| compound | symmetry | case | theory | remark | quadrupole coupling eQVzz/h of ⁹¹Zr [MHz] |
|---|---|---|---|---|---|
| monoclinic ZrO$_{2}$ | P2$_{1}$/c, no. 14 | ($\mathrm{Ta_{Zr}}$–$\mathrm{Cl_{O}}$) defect complex, charge -1, spin 1/2, on the O site with 3 Zr at a mean 2.09 Å, about C1 symmetry, nucleus: Zr with 7 O at 2.07 to 2.30 Å, 3.39 Å from the atom with the most spin | DD-PBE0 on HSE06 geometries | not checked against measurements; this charge is never the stable one | -23.5 |
| hafnium zirconium oxide (HfZrO$_{4}$) | Pc, no. 7 | ($\mathrm{Y_{Hf}}$–$\mathrm{F_{O}}$) defect complex, polar orthorhombic phase, Hf and Zr in alternate (001) planes, charge -1, spin 1/2, on the O site with 1 Hf and 2 Zr at a mean 2.11 Å, about C1 symmetry, nucleus: Zr with 6 O at 2.11 to 2.39 Å and 1 F at 2.18 Å, with the most spin | PBEsol on HSE06 geometries | not checked against measurements; this charge is never the stable one | 22.0 |